First-principles data

When NaHF2 (R-3m) is measured, the refractive index is 1.33 (single crystal, at 589 nm, along c). According to r2SCAN shifted to the HSE06 gap, tetragonal sodium hydrogen difluoride [I4/mcm, #140] has a n(E ⊥ c) at 589 nm of 1.36 and a real part of the refractive index for E ∥ c at 589 nm of 1.33.
At the r2SCAN+rVV10 shifted to the HSE06 gap level, RbKAs3 [Fmmm] shows an a-axis refractive index at 589 nm of 1.40, a refractive index along the b axis at 589 nm of 1.92 and a real part of the refractive index for E ∥ c at 589 nm of 0.16.
According to r2SCAN shifted to the HSE06 gap, Cu2Ga2Se3S [C2] has a n(589 nm) nearly ⊥ bc of 3.06, a refractive index n for 589 nm light polarised at 5° to the c axis of 3.12 and a refractive index along the b axis at 589 nm of 3.12.
At the r2SCAN shifted to the HSE06 gap level, monoclinic rubidium potassium rhenium oxide (Rb$_{4}$KReO$_{6}$) [C2/m, #12] shows a refractive index along the b axis at 589 nm of 1.99, a n(589 nm) nearly ⊥ bc of 1.99 and a refractive index n for 589 nm light polarised at 8° to the c axis of 2.00.
At the r2SCAN+U shifted to the HSE06 gap level, triclinic Cd$_{2}$MnP$_{2}$O$_{8}$ [P$\bar{1}$, #2] shows a refractive index n for 589 nm light polarised at 38° to the c axis of 1.72, a refractive index at 589 nm for light polarized at 18° to b of 1.74 and a refractive index n for 589 nm light polarised at 55° to the c axis of 1.76.
At the r2SCAN+rVV10 shifted to the HSE06 gap level, monoclinic C$_{7}$H$_{5}$ClN$_{2}$O$_{3}$ [P2$_{1}$/c, #14] shows a refractive index along the b axis at 589 nm of 1.73, a refractive index n for 589 nm light polarised at 4° to the c axis of 1.94 and a n(589 nm) nearly ⊥ bc of 2.09.
According to r2SCAN shifted to the HSE06 gap, triclinic Ag$_{9}$Si$_{2}$O$_{11}$N [P1, #1] has a refractive index n for 589 nm light polarised at 24° to the c axis of 2.25, a refractive index at 589 nm for light polarized at 11° to b of 2.29 and a 589 nm refractive index along an indicatrix axis inclined at 31° to a of 2.36.
According to r2SCAN shifted to the HSE06 gap, tetragonal strontium copper oxide (Sr$_{5}$Cu$_{2}$O$_{8}$) [I4/mmm, #139] has a n(E ⊥ c) at 589 nm of 2.41 and a real part of the refractive index for E ∥ c at 589 nm of 1.89.
At the r2SCAN shifted to the HSE06 gap+SOC level, PbPtO2 [Imma] shows an a-axis refractive index at 589 nm of 3.04, a refractive index along the b axis at 589 nm of 3.53 and a real part of the refractive index for E ∥ c at 589 nm of 3.64.
At the r2SCAN+rVV10 shifted to the HSE06 gap level, monoclinic C$_{9}$H$_{11}$NO$_{5}$ [P2$_{1}$, #4] shows a refractive index along the b axis at 589 nm of 1.59, a refractive index n for 589 nm light polarised at 33° to the c axis of 1.62 and a 589 nm refractive index along an indicatrix axis inclined at 15° to a of 1.67.
According to r2SCAN shifted to the HSE06 gap, YBO3 [R-3c] has a n(E ⊥ c) at 589 nm of 1.77 and a real part of the refractive index for E ∥ c at 589 nm of 1.72.
According to r2SCAN+U shifted to the HSE06 gap, triclinic CoMn$_{2}$Fe$_{3}$P$_{6}$O$_{24}$ [P1, #1] has a refractive index n for 589 nm light polarised at 46° to the c axis of 1.88, a refractive index at 589 nm for light polarized at 51° to b of 2.19 and a 589 nm refractive index along an indicatrix axis inclined at 30° to a of 2.29.
At the r2SCAN+rVV10 shifted to the HSE06 gap level, monoclinic osmium trioxide difluoride [P2$_{1}$/c, #14] shows a 589 nm refractive index along an indicatrix axis inclined at 34° to a of 1.96, a refractive index n for 589 nm light polarised at 25° to the c axis of 2.42 and a refractive index along the b axis at 589 nm of 2.43.
At the r2SCAN shifted to the HSE06 gap level, tetragonal barium thorium hafnium oxide (Ba$_{2}$ThHfO$_{6}$) [I4/m, #87] shows a n(E ⊥ c) at 589 nm of 2.01 and a real part of the refractive index for E ∥ c at 589 nm of 2.03.
At the r2SCAN shifted to the HSE06 gap level, hexagonal vanadium monoselenide [P6$_{3}$/mmc, #194] shows a n(E ⊥ c) at 589 nm of 3.04 and a real part of the refractive index for E ∥ c at 589 nm of 3.28.
At the r2SCAN+U shifted to the HSE06 gap level, triclinic copper iron vanadium oxide (CuFe$_{2}$V$_{3}$O$_{12}$) [P$\bar{1}$, #2] shows a refractive index n for 589 nm light polarised at 20° to the c axis of 2.21, a 589 nm refractive index along an indicatrix axis inclined at 44° to a of 2.74 and a refractive index at 589 nm for light polarized at 44° to b of 3.35.